When Hf8C5 (R-3m, #166) is calculated with r2SCAN, the interband ε2 (0.5 eV) is 59, the interband ε2 (0.75 eV) is 35, the interband ε2 (1 eV) is 22, the interband ε2 (1.25 eV) is 22, the interband ε2 (1.5 eV) is 17 and the interband ε2 (2 eV) is 14.